Relaxed structures from a DFT study of In at the Σ11 (332)[1-10] symmetric tilt grain boundary in fcc Cu

They can include metastable forms and reference structures, such as a clean host or a free molecule. Learned potentials proposed many of the starting structures, and made any amorphous part.

A slab (247 Cu and 1 In atoms), relaxed in r2SCAN with the first 40 atoms held:
248
Lattice="10.1135 0 0 5.0567 11.8591 0 0 0 36.2" pbc="T T F"
Cu 3.795 3.041 16.538
Cu 6.323 3.041 16.538
Cu 8.852 3.041 16.538
Cu 11.379 3.041 16.538
Cu 2.531 0.816 16.65
Cu 5.059 0.816 16.65
Cu 7.587 0.816 16.65
Cu 10.115 0.816 16.65
Cu 6.323 10.397 17.02
Cu 8.852 10.397 17.02
Cu 11.379 10.397 17.02
Cu 13.908 10.397 17.02
Cu 3.795 6.149 17.54
Cu 6.323 6.149 17.54
Cu 8.852 6.149 17.54
Cu 11.379 6.149 17.54
Cu 5.059 8.313 17.496
Cu 7.587 8.313 17.496
Cu 10.115 8.313 17.496
Cu 12.644 8.313 17.496
Cu 1.266 0.22 18.663
Cu 3.795 0.22 18.663
Cu 6.323 0.22 18.663
Cu 8.852 0.22 18.663
Cu 2.531 2.384 18.707
Cu 5.059 2.384 18.707
Cu 7.587 2.384 18.707
Cu 10.115 2.384 18.707
Cu 3.795 4.467 19.183
Cu 6.323 4.467 19.183
Cu 8.852 4.467 19.183
Cu 11.379 4.467 19.183
Cu 5.059 6.745 19.553
Cu 7.587 6.745 19.553
Cu 10.115 6.745 19.553
Cu 12.644 6.745 19.553
Cu 6.323 8.971 19.665
Cu 8.852 8.971 19.665
Cu 11.379 8.971 19.665
Cu 13.908 8.971 19.665
Cu 6.32 11.563 6.495
Cu 8.849 11.563 6.495
Cu 11.377 11.562 6.495
Cu 13.905 11.563 6.495
Cu 5.056 9.448 6.797
Cu 7.585 9.448 6.797
Cu 10.113 9.448 6.796
Cu 12.641 9.448 6.797
Cu 3.792 7.311 7.147
Cu 6.321 7.311 7.148
Cu 8.849 7.311 7.147
Cu 11.377 7.311 7.147
Cu 2.528 5.165 7.499
Cu 5.056 5.165 7.5
Cu 7.585 5.165 7.5
Cu 10.113 5.165 7.499
Cu 3.793 3.02 7.85
Cu 6.321 3.02 7.851
Cu 8.85 3.02 7.851
Cu 11.378 3.02 7.85
Cu 2.528 0.906 8.238
Cu 5.057 0.906 8.238
Cu 7.585 0.905 8.239
Cu 10.113 0.906 8.238
Cu 6.322 10.574 8.701
Cu 8.85 10.574 8.701
Cu 11.378 10.574 8.701
Cu 13.907 10.574 8.701
Cu 5.058 8.39 9.039
Cu 7.587 8.39 9.039
Cu 10.115 8.391 9.039
Cu 12.643 8.39 9.039
Cu 3.793 6.219 9.393
Cu 6.322 6.219 9.394
Cu 8.85 6.219 9.393
Cu 11.379 6.219 9.393
Cu 2.531 4.052 9.755
Cu 5.059 4.052 9.755
Cu 7.587 4.052 9.755
Cu 10.116 4.052 9.755
Cu 1.267 1.911 10.167
Cu 3.795 1.911 10.167
Cu 6.324 1.911 10.167
Cu 8.852 1.911 10.168
Cu 5.061 11.649 10.591
Cu 7.589 11.649 10.591
Cu 10.117 11.649 10.591
Cu 12.646 11.649 10.591
Cu 6.325 9.474 10.937
Cu 8.853 9.474 10.936
Cu 11.382 9.474 10.936
Cu 13.91 9.474 10.937
Cu 5.061 7.298 11.288
Cu 7.589 7.298 11.288
Cu 10.117 7.298 11.287
Cu 12.646 7.298 11.288
Cu 3.797 5.125 11.655
Cu 6.325 5.125 11.655
Cu 8.853 5.125 11.655
Cu 11.382 5.125 11.655
Cu 2.531 2.976 12.063
Cu 5.059 2.976 12.063
Cu 7.588 2.976 12.063
Cu 10.116 2.976 12.063
Cu 1.265 0.861 12.524
Cu 3.794 0.861 12.523
Cu 6.322 0.861 12.523
Cu 8.85 0.861 12.524
Cu 5.057 10.546 12.851
Cu 7.586 10.546 12.851
Cu 10.114 10.546 12.85
Cu 12.642 10.546 12.851
Cu 3.792 8.378 13.188
Cu 6.321 8.378 13.188
Cu 8.849 8.378 13.188
Cu 11.377 8.378 13.188
Cu 5.057 6.207 13.546
Cu 7.585 6.207 13.546
Cu 10.113 6.207 13.546
Cu 12.642 6.207 13.546
Cu 3.794 4.029 13.946
Cu 6.322 4.029 13.946
Cu 8.85 4.029 13.946
Cu 11.379 4.029 13.945
Cu 2.53 1.956 14.467
Cu 5.058 1.956 14.467
Cu 7.586 1.956 14.468
Cu 10.115 1.956 14.467
Cu 6.323 11.605 14.767
Cu 8.852 11.606 14.766
Cu 11.379 11.605 14.766
Cu 13.908 11.605 14.767
Cu 5.059 9.427 15.11
Cu 7.587 9.427 15.11
Cu 10.115 9.427 15.109
Cu 12.643 9.427 15.11
Cu 3.795 7.3 15.439
Cu 6.324 7.3 15.439
Cu 8.852 7.301 15.44
Cu 11.38 7.3 15.44
Cu 2.531 5.068 15.776
Cu 5.059 5.069 15.776
Cu 7.588 5.068 15.776
Cu 10.116 5.068 15.776
Cu 5.059 11 20.431
Cu 7.587 10.999 20.429
Cu 10.116 10.999 20.428
Cu 12.644 11 20.429
Cu 1.268 1.37 20.765
Cu 3.796 1.37 20.765
Cu 6.325 1.37 20.765
Cu 8.852 1.371 20.764
Cu 2.531 3.496 21.094
Cu 5.059 3.497 21.095
Cu 7.587 3.497 21.094
Cu 10.116 3.497 21.095
Cu 3.796 5.675 21.436
Cu 6.323 5.675 21.436
Cu 8.852 5.675 21.435
Cu 11.38 5.675 21.435
Cu 5.059 7.887 21.735
Cu 7.587 7.888 21.733
Cu 10.116 7.888 21.733
Cu 12.644 7.888 21.732
Cu 6.323 9.963 22.26
Cu 8.851 9.961 22.258
Cu 11.379 9.961 22.257
Cu 13.908 9.963 22.26
Cu 2.529 0.28 22.661
Cu 5.057 0.278 22.66
Cu 7.586 0.28 22.662
Cu 10.114 0.281 22.665
Cu 1.264 2.448 23.018
Cu 3.792 2.447 23.018
Cu 6.321 2.447 23.018
Cu 8.85 2.448 23.019
Cu 2.529 4.615 23.352
Cu 5.058 4.615 23.354
Cu 7.587 4.615 23.352
Cu 10.114 4.616 23.354
Cu 3.793 6.79 23.677
Cu 6.322 6.79 23.677
Cu 8.851 6.792 23.674
Cu 11.379 6.792 23.674
Cu 5.059 8.908 24.138
Cu 7.587 8.907 24.137
Cu 10.116 8.907 24.137
Cu 12.644 8.907 24.137
Cu 6.325 11.06 24.555
Cu 8.853 11.056 24.551
Cu 11.383 11.056 24.551
Cu 13.91 11.059 24.554
Cu 2.531 1.371 24.923
Cu 5.061 1.368 24.921
Cu 7.591 1.371 24.923
Cu 10.118 1.374 24.931
Cu 3.795 3.542 25.269
Cu 6.327 3.542 25.269
Cu 8.855 3.542 25.272
Cu 11.381 3.542 25.271
Cu 2.533 5.718 25.605
Cu 5.061 5.716 25.611
Cu 7.589 5.718 25.606
Cu 10.118 5.719 25.607
Cu 3.795 7.84 26.028
Cu 6.325 7.84 26.028
Cu 8.853 7.838 26.028
Cu 11.381 7.839 26.028
Cu 5.059 9.98 26.447
Cu 7.588 9.978 26.447
Cu 10.116 9.979 26.449
Cu 12.644 9.979 26.448
Cu 1.263 0.295 26.82
Cu 3.792 0.29 26.813
Cu 6.324 0.29 26.813
Cu 8.853 0.294 26.82
Cu 2.522 2.468 27.178
Cu 5.059 2.464 27.169
Cu 7.596 2.468 27.177
Cu 10.116 2.485 27.206
Cu 3.791 4.645 27.503
Cu 6.327 4.644 27.503
Cu 8.856 4.648 27.506
Cu 11.375 4.648 27.506
Cu 5.058 6.836 27.951
Cu 7.585 6.829 27.951
Cu 10.115 6.822 27.952
Cu 12.644 6.829 27.95
Cu 6.324 8.94 28.351
Cu 8.852 8.934 28.352
Cu 11.377 8.934 28.352
Cu 13.906 8.941 28.351
Cu 5.058 11.078 28.703
Cu 7.593 11.076 28.7
Cu 10.114 11.082 28.702
Cu 12.635 11.076 28.701
Cu 1.287 1.345 29.072
Cu 8.829 1.346 29.071
Cu 3.801 1.373 29.056
Cu 6.314 1.374 29.056
Cu 2.564 3.526 29.423
Cu 5.058 3.524 29.406
Cu 7.551 3.526 29.422
Cu 3.803 5.651 29.705
Cu 6.312 5.651 29.706
Cu 8.832 5.683 29.72
Cu 11.397 5.683 29.72
In 10.114 3.41 30.144

A slab (248 Cu and 1 In atoms), relaxed in r2SCAN with the first 40 atoms held:
249
Lattice="10.1135 0 0 5.0567 11.8591 0 0 0 36.2" pbc="T T F"
Cu 3.795 3.041 16.538
Cu 6.323 3.041 16.538
Cu 8.852 3.041 16.538
Cu 11.379 3.041 16.538
Cu 2.531 0.816 16.65
Cu 5.059 0.816 16.65
Cu 7.587 0.816 16.65
Cu 10.115 0.816 16.65
Cu 6.323 10.397 17.02
Cu 8.852 10.397 17.02
Cu 11.379 10.397 17.02
Cu 13.908 10.397 17.02
Cu 3.795 6.149 17.54
Cu 6.323 6.149 17.54
Cu 8.852 6.149 17.54
Cu 11.379 6.149 17.54
Cu 5.059 8.313 17.496
Cu 7.587 8.313 17.496
Cu 10.115 8.313 17.496
Cu 12.644 8.313 17.496
Cu 1.266 0.22 18.663
Cu 3.795 0.22 18.663
Cu 6.323 0.22 18.663
Cu 8.852 0.22 18.663
Cu 2.531 2.384 18.707
Cu 5.059 2.384 18.707
Cu 7.587 2.384 18.707
Cu 10.115 2.384 18.707
Cu 3.795 4.467 19.183
Cu 6.323 4.467 19.183
Cu 8.852 4.467 19.183
Cu 11.379 4.467 19.183
Cu 5.059 6.745 19.553
Cu 7.587 6.745 19.553
Cu 10.115 6.745 19.553
Cu 12.644 6.745 19.553
Cu 6.323 8.971 19.665
Cu 8.852 8.971 19.665
Cu 11.379 8.971 19.665
Cu 13.908 8.971 19.665
In 10.123 1.972 5.764
Cu 6.322 11.546 6.442
Cu 13.909 11.549 6.444
Cu 8.848 11.558 6.478
Cu 11.381 11.558 6.479
Cu 5.058 9.435 6.789
Cu 7.589 9.441 6.788
Cu 10.114 9.445 6.786
Cu 12.64 9.442 6.788
Cu 3.792 7.311 7.142
Cu 6.324 7.31 7.141
Cu 8.854 7.307 7.139
Cu 11.375 7.307 7.14
Cu 10.114 5.149 7.461
Cu 2.537 5.17 7.492
Cu 5.058 5.167 7.498
Cu 7.578 5.17 7.493
Cu 3.797 3.022 7.853
Cu 6.319 3.022 7.853
Cu 8.833 3.045 7.862
Cu 11.397 3.046 7.866
Cu 2.529 0.9 8.228
Cu 5.058 0.901 8.231
Cu 7.586 0.9 8.229
Cu 10.115 0.869 8.302
Cu 6.325 10.567 8.687
Cu 8.85 10.574 8.691
Cu 11.381 10.574 8.691
Cu 13.907 10.568 8.687
Cu 5.059 8.39 9.035
Cu 7.589 8.389 9.033
Cu 10.116 8.389 9.033
Cu 12.643 8.389 9.034
Cu 3.795 6.22 9.392
Cu 6.323 6.221 9.393
Cu 8.855 6.212 9.381
Cu 11.375 6.211 9.381
Cu 2.537 4.059 9.768
Cu 5.059 4.054 9.758
Cu 7.582 4.058 9.767
Cu 10.115 4.059 9.773
Cu 1.27 1.917 10.173
Cu 3.795 1.909 10.163
Cu 6.326 1.909 10.163
Cu 8.85 1.916 10.173
Cu 5.062 11.637 10.606
Cu 7.589 11.646 10.587
Cu 10.118 11.648 10.584
Cu 12.648 11.646 10.587
Cu 6.326 9.472 10.934
Cu 8.854 9.474 10.931
Cu 11.382 9.474 10.931
Cu 13.91 9.472 10.933
Cu 5.061 7.3 11.286
Cu 7.592 7.297 11.282
Cu 10.118 7.297 11.282
Cu 12.643 7.297 11.282
Cu 3.799 5.129 11.66
Cu 6.322 5.129 11.659
Cu 8.851 5.129 11.659
Cu 11.383 5.129 11.659
Cu 2.533 2.975 12.067
Cu 5.059 2.975 12.062
Cu 7.586 2.976 12.066
Cu 10.116 2.975 12.071
Cu 1.266 0.86 12.522
Cu 3.795 0.86 12.52
Cu 6.322 0.859 12.519
Cu 8.85 0.859 12.522
Cu 7.586 10.545 12.85
Cu 10.114 10.546 12.847
Cu 12.642 10.545 12.85
Cu 5.058 10.54 12.859
Cu 3.792 8.377 13.185
Cu 6.322 8.378 13.186
Cu 8.85 8.379 13.185
Cu 11.377 8.379 13.184
Cu 5.057 6.21 13.549
Cu 7.585 6.209 13.548
Cu 10.114 6.208 13.546
Cu 12.643 6.209 13.546
Cu 3.795 4.03 13.947
Cu 6.322 4.03 13.947
Cu 8.85 4.03 13.948
Cu 11.38 4.03 13.948
Cu 2.531 1.955 14.467
Cu 5.059 1.955 14.467
Cu 7.587 1.955 14.466
Cu 10.115 1.955 14.468
Cu 6.324 11.606 14.765
Cu 8.852 11.605 14.765
Cu 11.38 11.605 14.765
Cu 13.909 11.605 14.765
Cu 5.059 9.425 15.113
Cu 7.588 9.428 15.11
Cu 10.116 9.429 15.107
Cu 12.644 9.428 15.11
Cu 3.795 7.301 15.44
Cu 6.325 7.302 15.44
Cu 8.853 7.302 15.439
Cu 11.38 7.302 15.439
Cu 2.531 5.069 15.777
Cu 5.059 5.069 15.776
Cu 7.587 5.069 15.777
Cu 10.116 5.069 15.777
Cu 5.059 10.998 20.426
Cu 7.587 10.998 20.426
Cu 10.115 10.998 20.426
Cu 12.644 10.998 20.426
Cu 1.266 1.371 20.764
Cu 3.795 1.371 20.763
Cu 6.323 1.371 20.763
Cu 8.852 1.371 20.764
Cu 2.53 3.498 21.093
Cu 5.058 3.497 21.093
Cu 7.586 3.498 21.094
Cu 10.115 3.498 21.093
Cu 3.794 5.675 21.436
Cu 6.322 5.675 21.436
Cu 8.851 5.676 21.436
Cu 11.379 5.676 21.436
Cu 5.057 7.885 21.734
Cu 7.586 7.885 21.734
Cu 10.114 7.885 21.735
Cu 12.642 7.885 21.734
Cu 6.321 9.959 22.256
Cu 8.85 9.959 22.256
Cu 11.377 9.959 22.256
Cu 13.906 9.959 22.256
Cu 2.527 0.277 22.656
Cu 5.055 0.277 22.656
Cu 7.584 0.277 22.656
Cu 10.112 0.277 22.657
Cu 1.262 2.448 23.015
Cu 3.791 2.448 23.014
Cu 6.319 2.448 23.015
Cu 8.848 2.448 23.015
Cu 2.527 4.616 23.351
Cu 5.056 4.616 23.351
Cu 7.585 4.616 23.351
Cu 10.113 4.616 23.351
Cu 3.792 6.79 23.677
Cu 6.321 6.79 23.677
Cu 8.849 6.79 23.678
Cu 11.377 6.79 23.678
Cu 5.058 8.905 24.138
Cu 7.586 8.905 24.137
Cu 10.115 8.904 24.138
Cu 12.643 8.905 24.137
Cu 6.324 11.054 24.546
Cu 8.852 11.054 24.547
Cu 11.38 11.054 24.546
Cu 13.908 11.055 24.546
Cu 2.531 1.368 24.914
Cu 5.059 1.368 24.914
Cu 7.587 1.368 24.914
Cu 10.116 1.368 24.914
Cu 3.795 3.544 25.265
Cu 6.323 3.543 25.265
Cu 8.852 3.544 25.265
Cu 11.38 3.544 25.265
Cu 2.531 5.719 25.61
Cu 5.059 5.719 25.609
Cu 7.587 5.719 25.609
Cu 10.116 5.719 25.61
Cu 3.793 7.84 26.032
Cu 6.322 7.84 26.032
Cu 8.851 7.84 26.033
Cu 11.379 7.84 26.033
Cu 5.057 9.981 26.445
Cu 7.586 9.981 26.445
Cu 10.114 9.981 26.445
Cu 12.642 9.981 26.445
Cu 1.264 0.288 26.808
Cu 3.792 0.289 26.808
Cu 6.32 0.289 26.808
Cu 8.849 0.289 26.808
Cu 2.528 2.461 27.162
Cu 5.056 2.461 27.162
Cu 7.585 2.461 27.162
Cu 10.113 2.461 27.162
Cu 3.791 4.645 27.499
Cu 6.32 4.645 27.499
Cu 8.848 4.644 27.5
Cu 11.377 4.645 27.5
Cu 5.055 6.836 27.961
Cu 7.583 6.836 27.962
Cu 10.111 6.836 27.962
Cu 12.64 6.835 27.962
Cu 6.319 8.949 28.351
Cu 8.848 8.95 28.351
Cu 11.376 8.949 28.351
Cu 13.905 8.949 28.351
Cu 5.054 11.093 28.703
Cu 7.583 11.093 28.703
Cu 10.112 11.094 28.703
Cu 12.64 11.093 28.702
Cu 1.262 1.38 29.054
Cu 3.791 1.38 29.055
Cu 6.319 1.381 29.054
Cu 8.847 1.381 29.055
Cu 2.526 3.518 29.405
Cu 5.054 3.518 29.404
Cu 7.582 3.518 29.405
Cu 10.111 3.518 29.405
Cu 3.79 5.635 29.706
Cu 6.318 5.636 29.704
Cu 8.847 5.634 29.706
Cu 11.375 5.634 29.706
